Calculated properties

* solid Fe(C14H16) (C14H16 has SMILES CC(CCc1ccc[cH-]1)c1ccc[cH-]1), molecular solid, space group: P21/c, formula units per primitive cell: 4: rev-vdW-DF2 mean Fe-C bond length 2.029 Å, shortest intermolecular C-H contact 2.55 Å, shortest intermolecular H-H contact 2.22 Å, shortest intermolecular C-C contact 3.59 Å, shortest intermolecular Fe-C contact 4.21 Å